CdMgSTe (space group #26) | DFT-HSE06 | unit cell dimension a: 4.371 Å | b-axis length: 7.488 Å | unit-cell parameter c: 7.062 Å | density: 4.258 g/cm^3 | ⟨d_NN⟩: 2.568 Å | avg. distance from Cd to its 4 NNs: 2.714 Å
CuGa2Rh4Y (space group #123) | DFT-r2SCAN | unit cell dimension a: 4.340 Å | unit-cell parameter c: 6.242 Å
CoCuTi (space group #129), Pd replacing Cu, 1 out of 8 | DFT-PBEsol | unit cell dimension a: 3.052 Å | unit-cell parameter c: 8.071 Å | mean distance between the dopant and its 14 nearest neighbours: 2.758 Å | lattice volume change on a per-atom basis: 1.362 %
LaP2Pd4 (space group #136), Te replacing P, 1 out of 8 | DFT-r2SCAN | unit cell dimension a: 7.837 Å | unit-cell parameter c: 3.919 Å | mean distance between the dopant and its 6 nearest neighbours: 2.710 Å | lattice volume change on a per-atom basis: 2.709 %
Au2CuSn3 (space group P21/m), Mn substituting for Cu, 1 in 4 | DFT-PBEsol | unit cell dimension a: 4.212 Å | b-axis length: 5.433 Å | unit-cell parameter c: 11.31 Å | mean distance between the dopant and its 8 nearest neighbours: 2.700 Å | lattice volume change on a per-atom basis: -0.201 %
rutile O2Ti (space group #136), Ge replacing O, 1 out of 32 | DFT-r2SCAN | unit cell dimension a: 4.667 Å | unit-cell parameter c: 2.965 Å | mean distance between the dopant and its 3 nearest neighbours: 1.884 Å | lattice volume change on a per-atom basis: 3.459 %
wurtzite MgSe (space group #186), Ga replacing Mg, 1 out of 24 | DFT-HSE06 | unit cell dimension a: 4.234 Å | unit-cell parameter c: 6.819 Å | mean distance between the dopant and its 4 nearest neighbours: 2.629 Å | lattice volume change on a per-atom basis: 0.365 %
BiO6Sr3 (space group #148), Ba replacing Sr (site 2 of 2), 8.33% Ba-doped | DFT-r2SCAN | unit cell dimension a: 6.221 Å | unit-cell parameter c: 14.80 Å | mean distance between the dopant and its 6 nearest neighbours: 2.801 Å | lattice volume change on a per-atom basis: 0.570 %
Al5Pd2Zr, (100) slab, with a thickness of about 10 Å, orientation given in the ordered crystal's own axes | DFT-PBEsol | unit cell dimension a: 4.084 Å | b-axis length: 14.98 Å | ⟨d_NN⟩: 2.585 Å | thickness d from the bottommost to the topmost atom: 8.329 Å
CaGa2Ni2, (100) slab, thickness t ≈ 8 Å | DFT-PBEsol | unit cell dimension a: 4.120 Å | b-axis length: 9.525 Å | ⟨d_NN⟩: 2.436 Å | thickness d from the bottommost to the topmost atom: 6.345 Å
AuNaO2 (space group #63), Mg replacing Au, 1 out of 8 | DFT-r2SCAN | unit cell dimension a: 3.494 Å | b-axis length: 11.30 Å | unit-cell parameter c: 5.853 Å | mean distance between the dopant and its 4 nearest neighbours: 1.991 Å | lattice volume change on a per-atom basis: -1.535 %
stannite-type Cu2SiTe4Zn, Br replacing Te, 1 out of 16 | DFT-r2SCAN | unit cell dimension a: 5.983 Å | unit-cell parameter c: 11.95 Å | mean distance between the dopant and its 4 nearest neighbours: 2.699 Å | lattice volume change on a per-atom basis: 0.539 %
Sr2Pd4PSb3 (space group P-4m2), Sn substituting for Sb (4-fold site), 1 in 12 | DFT-r2SCAN | unit cell dimension a: 4.596 Å | unit-cell parameter c: 10.53 Å | mean distance between the dopant and its 4 nearest neighbours: 2.598 Å | lattice volume change on a per-atom basis: -0.078 %
Ru2Al3 (space group I4/mmm), Pt substituting for Al (next to 6 Al and 8 Ru), 1 in 15 | DFT-r2SCAN | unit cell dimension a: 3.089 Å | unit-cell parameter c: 14.29 Å | mean distance between the dopant and its 14 nearest neighbours: 2.802 Å | lattice volume change on a per-atom basis: 0.848 %
Se2Te4W3 (space group #187), I replacing Se, 1 out of 8 | r2SCAN+rVV10 | unit cell dimension a: 3.472 Å | unit-cell parameter c: 21.61 Å | mean distance between the dopant and its 3 nearest neighbours: 2.793 Å | lattice volume change on a per-atom basis: 1.557 %
corundum-type In2S3, Fe replacing In, 1 out of 16 | DFT-r2SCAN | unit cell dimension a: 6.573 Å | unit-cell parameter c: 17.67 Å | mean distance between the dopant and its 6 nearest neighbours: 2.512 Å | lattice volume change on a per-atom basis: -1.215 %